{"compound": "indium telluride InTe3", "space_group": "P4/nmm, No. 129", "system": "(1 1 3) facet", "method": "r²SCAN+rVV10", "E_surf [J m⁻²]": 0.36}